Computed values

formula & symmetry & system & functional & electronic DOS in a window of about ±0.4 eV centered on the Fermi energy [states/eV per atom] \\
\hline
ordered Ta$_{0.5}$Nb$_{0.5}$N & No. 187 & ordered P$\bar{6}$m2 structure with 25% unlike-atom pairs & WC & 0.189 \\